{"compound": "ScAlGe (scandium aluminum germanide)", "space_group": "Cmcm", "system": "(100) face, 9.8 Å film", "method": "sX-LDA", "density of states within about 0.2 eV of the Fermi level [states/eV per atom]": 0.414}
{"compound": "Ti4MnIr intermetallic", "system": "(110) thin film, about 8 Å thick, with Cu for the outermost Ir", "method": "HSE", "density of states within about 0.2 eV of the Fermi level [states/eV per atom]": 0.541}